First-principles data

compound, symmetry, system, functional, remark, surface energy per unit area [J m-2]
paramontroseite VO2, Pnma, "(100) surface, 9.3 Å film", WC, doubtful: it includes the strain energy of another functional's geometry, 0.60
(110)-oriented tetragonal yttrium disilicide surface, -, film 13.8 angstroms in thickness, LDA, doubtful: it includes the strain energy of another functional's geometry, 0.98
(100)-oriented Pt2CoRh6 surface, C2/m, film 10.8 angstroms in thickness, r2SCAN, -, 2.60
(100)-oriented CuBaPS4 surface, I-4, film 6.8 angstroms in thickness, PBEsol, -, 0.19